Computed values

- a free-standing (111) film of 5 cation layers cut from monoclinic (P21/c) ZrO2, 2×1 cell, bare: r²SCAN+rVV10 (remark: this method missed its lab check) expansion (+) or contraction (−) of the 1–2 cation layer spacing relative to bulk (numbering starts at the outermost layer, both faces averaged) -0.2 %, expansion (+) or contraction (−) of the 2–3 cation layer spacing relative to bulk (numbering starts at the outermost layer, both faces averaged) 0.3 %
- freestanding (101)-oriented HfO2 thin film 8 cation layers thick, cut from the ferroelectric orthorhombic Pca2_1 phase, polar axis c, with 1 × (NH2⁻ added on the positive face and H⁺ added on the negative face) per 36 Å² cell: r²SCAN+rVV10 (remark: not checked against measurements) (d_1,2 − d_bulk)/d_bulk for cation planes numbered from the +P face -9.3 %, (d_2,3 − d_bulk)/d_bulk for cation planes numbered from the +P face 2.2 %, (d_3,4 − d_bulk)/d_bulk for cation planes numbered from the +P face 0.2 %, (d_4,5 − d_bulk)/d_bulk for cation planes numbered from the +P face 0.3 %, (d_5,6 − d_bulk)/d_bulk for cation planes numbered from the +P face -1.7 %, (d_6,7 − d_bulk)/d_bulk for cation planes numbered from the +P face 5.5 %
- free-standing (-101) slab of monoclinic (P21/c) Hf0.5Zr0.5O2 with 12 cation layers, Hf and Zr in alternate planes, bare: r²SCAN+rVV10 (remark: this method missed its lab check) expansion (+) or contraction (−) of the 1–2 cation layer spacing relative to bulk (numbering starts at the outermost layer, both faces averaged) -9.6 %, expansion (+) or contraction (−) of the 2–3 cation layer spacing relative to bulk (numbering starts at the outermost layer, both faces averaged) -1.6 %, expansion (+) or contraction (−) of the 3–4 cation layer spacing relative to bulk (numbering starts at the outermost layer, both faces averaged) 1.0 %, expansion (+) or contraction (−) of the 4–5 cation layer spacing relative to bulk (numbering starts at the outermost layer, both faces averaged) -0.8 %, expansion (+) or contraction (−) of the 5–6 cation layer spacing relative to bulk (numbering starts at the outermost layer, both faces averaged) -0.2 %, expansion (+) or contraction (−) of the 6–7 cation layer spacing relative to bulk (numbering starts at the outermost layer, both faces averaged) 0.1 %